DFT results

formula; space group; functional; remark; net magnetization [Bohr magnetons per atom]
tetragonal Ni1 V2; P4/nmm, #129; r2SCAN meta-GGA; -; 0.00
monoclinic Cu5 S4 Y1; C2/c, #15; r2SCAN+rVV10; -; 0.00
orthorhombic C1 Mo1 Sr1; Pmmn, #59; r2SCAN meta-GGA; -; 0.00
triclinic Ag3 Cl6 Ru1; P-1, #2; r2SCAN+rVV10; the magnetic order is undecided; 0.00
monoclinic Co3 Mn1 Se4; Cm, #8; r2SCAN+rVV10; -; 0.00
Cu5O7; C2/c; r2SCAN meta-GGA; the magnetic order is undecided; 0.06
monoclinic aluminum telluride; C2/m, #12; r2SCAN+rVV10; -; 0.00
monoclinic O2 Pb1 Ti1; P2/m, #10; r2SCAN+U+rVV10; -; 0.01
orthorhombic C2 La1 Y1; Pmn21, #31; r2SCAN meta-GGA; the magnetic order is undecided; 0.03
monoclinic Cu2 F1 Nb1 O4; P21/c, #14; r2SCAN+U+rVV10; -; 0.00
monoclinic Ag1 C1 Pt1; C2/m, #12; r2SCAN meta-GGA; -; 0.00
monoclinic B2 Be1 Na2 O5; P21, #4; r2SCAN meta-GGA; -; 0.00
monoclinic Fe1 Mn5 Si2 Ti4; P2/m, #10; r2SCAN meta-GGA; the magnetic order is undecided; 0.76
MgB2C6; P-31m; r2SCAN meta-GGA; -; 0.00
monoclinic La1 O12 Ti6; C2/m, #12; HSE06 hybrid DFT; -; 0.05
rhombohedral F1 Mo1 S4 V1; R3m, #160; r2SCAN+rVV10; -; 0.00